DFT results

InGaSb<sub>2</sub> (space group #160), neutral antimony antisite on the gallium site (site 1 of 2), 32-atom cell
functional: DFT-HSE06
density of electronic states g(E) within roughly 0.4 eV on either side of the Fermi level: 0.118 states/eV per atom

TiPt<sub>3</sub>Si<sub>6</sub> (space group #156)
functional: MS1
density of electronic states g(E) within roughly 0.4 eV on either side of the Fermi level: 0.351 states/eV per atom